Simulation summary

| formula | symmetry | theory | mixing energy relative to TaN and NbN in the P-6m2 structure [meV per atom] |
|---|---|---|---|
| TaNb2N3 | R32 | r2SCAN+D3(BJ)-ATM+SOC | -0.830 |